First-principles data

Calculations on the reaction C3H9OSi* + H* → C3H10OSi at a full inhibitor layer of hexamethyldisilazane (bound by SiMe3(NHSiMe3) + H* → SiC3H9* + SiC3H11N; 2.8 per nm²) on amorphous SiO2 surface with an OH density of 4.1 nm⁻² (1.45 nm² supercell) with optB88-vdW//r2SCAN+rVV10 (remark: r2SCAN+rVV10 missed its lab check on layers' densities and losses; a lower path may exist; an unconfirmed saddle; one patch of a glass that a learned potential made; the slab has a lower form) yield an energy barrier to reaction of 1.46 eV.
Calculations on the etch step (*Si)2(*SiH)Si(NH2) + HF(g) + H2O(g) → (*Si)(*SiH)SiF(NH2) + *SiH + H2O(g) (HF breaking the Si-Si back bond, with H2O as the proton's relay) on (NH2 + H)/Si(100)-(2×1) (one pair on each dimer, every NH2 on the same side of the row) (1.18 nm² surface cell) with RPBE//r2SCAN+rVV10 (remark: r2SCAN+rVV10 missed its lab check on barriers) yield an intrinsic activation barrier (referenced to the adsorbed reactants) of 2.27 eV, a barrier height relative to the separated reactants of 1.68 eV and a reverse barrier from the adsorbed products of 1.85 eV.